[LAK on r2SCAN geometries] reduced-density amorphous InGaZnO₄ (ρ = 5.53 g cm⁻³), H atom (of a hydroxyl; nearest O at 0.987 and 1.96 Å; its O has Ga at 2.05 Å (which has 4 O), In at 2.30 Å (6 O), In at 2.39 Å (5 O)) at an O vacancy holding two H (charge +2; as one H on metal and a hydroxyl; the missing O was bonded to 2 In, 1 Ga and 1 Zn; nearest metals Ga at 1.7 Å, Zn at 2.0 Å, In at 2.6 Å, In at 2.9 Å and Ga at 3.1 Å) (remark: such values missed their lab check, which had only other elements; a learned potential made the glass): ²H quadrupolar coupling constant (C_Q) = 0.234 MHz, ηQ = 0.03